Simulation summary

Compound & Symmetry & System & Method & Result \\
\hline
monoclinic hafnium dioxide & P21/c & pair made of a Sn dopant on a Hf site and an Y dopant on a Hf site, charge +1, spin 1, about C1 symmetry, nucleus: O with 3 Hf at 2.05 to 2.21 Å, 2.59 Å from the atom with the most spin & HSE06 & isotropic ¹⁷O hyperfine coupling a -8.81 MHz; axial ¹⁷O hyperfine coupling b (A∥ = a + 2b) -8.44 MHz; quadrupole coupling eQVzz/h of ¹⁷O -2.31 MHz; field-gradient asymmetry η 0.68; net spin on the atom (in its Voronoi cell) 0.098 electrons; net s spin on the atom (in its PAW sphere) 0.003 electrons \\
monoclinic zirconium oxide & - & pair made of an Y dopant on a Zr site and a missing O atom, charge 0, spin 1/2, on the O site with 3 Zr at a mean 2.09 Å, about C1 symmetry, nucleus: O with 3 Zr at 2.11 to 2.30 Å and 1 Y at 2.29 Å, 4.52 Å from the atom with the most spin & DD-PBE0 on HSE06 geometries & isotropic ¹⁷O hyperfine coupling a -5.05 MHz; axial ¹⁷O hyperfine coupling b (A∥ = a + 2b) -3.18 MHz; quadrupole coupling eQVzz/h of ¹⁷O 1.50 MHz; net spin on the atom (in its Voronoi cell) 0.045 electrons \\
sapphire (aluminium oxide) & - & Rh dopant on an Al site, charge -2, spin 1, about C3 symmetry, nucleus: O with 3 Al at 1.78 to 1.91 Å and 1 Rh at 2.27 Å, 2.27 Å from the atom with the most spin, mean of 3 alike & HSE06 & isotropic ¹⁷O hyperfine coupling a -31.7 MHz; axial ¹⁷O hyperfine coupling b (A∥ = a + 2b) -5.52 MHz; quadrupole coupling eQVzz/h of ¹⁷O 2.48 MHz; field-gradient asymmetry η 0.65; net spin on the atom (in its Voronoi cell) 0.064 electrons; net s spin on the atom (in its PAW sphere) 0.007 electrons \\